DFT results

HSE06-D3//r2SCAN+rVV10 predicts that benzotriazole adsorbed on bare anatase TiO2(101) (not dissociated, surface concentration 0.86E14 cm-2) has an adsorption energy (negative if bound) of -1.45 eV.
HSE06-D3//r2SCAN+rVV10 gives MeNH2 adsorbed on Si(100)-(2×1), with one Cl on each dimer atom (coverage 0.85 per nm², intact) (remark: not checked against measurements) an adsorption energy (negative if bound) of -0.39 eV.
r2SCAN+rVV10//rev-vdW-DF2 predicts that Al/Rh-terminated RhAl(110) with adsorbed CH3C(CH2)OH (remark: the same calculation in rev-vdW-DF2 missed its lab check) has an adsorption energy (negative if bound) of -1.29 eV and a formation energy (against CH4(g), H2O(g) and H2(g)) of 2.44 eV.
rev-vdW-DF2//r2SCAN+rVV10 predicts that tBuNH2 adsorbed on α-cristobalite SiO2(101) with 2.4 OSiMe3 and 2.4 OH per nm² (not dissociated, surface concentration 0.61E14 cm-2) (remark: not checked against measurements; distant slab atoms move, so it may depend on the cell's size; one of several forms of this termination) has an adsorption energy (negative if bound) of -0.62 eV.
rev-vdW-DF2 gives SiH2I2 precursor or reactant on an unpassivated cubic TaN (100) surface, distorted (not dissociated, surface concentration 0.65E14 cm-2) (remark: the same calculation in r2SCAN+rVV10 missed its lab check; may include a relaxation of the slab itself; the thin slab distorts; the surface is metastable, as it has a lower form; at best metastable, as a reacted form is lower in r2SCAN+rVV10) an adsorption energy (negative if bound) of -2.32 eV.
rev-vdW-DF2 gives I* on Si-terminated PtSi(011) (lattice axes b < a < c) (remark: this method missed its lab check) an adsorption energy (negative if bound) of -2.73 eV and a formation energy (against HI(g) and H2(g)) of -1.60 eV.
HSE06-D3//r2SCAN+rVV10 gives CF2 on fluorinated monoclinic ZrO2(-111) with 18.0 F/nm² (not dissociated, surface concentration 0.75E14 cm-2) (remark: not checked against measurements; the surface is metastable, as it has a lower form) an adsorption energy (negative if bound) of -0.86 eV.
RPBE//rev-vdW-DF2 gives Mo((CH3)3CN)2(N(CH3)2)2 adsorbed on Mo(111) (remark: the same calculation in rev-vdW-DF2 missed its lab check; some starts fell apart, so it may be short-lived) an adsorption energy (negative if bound) of -0.34 eV and a formation energy (against Mo(s), CH4(g), NH3(g) and H2(g)) of 12.64 eV.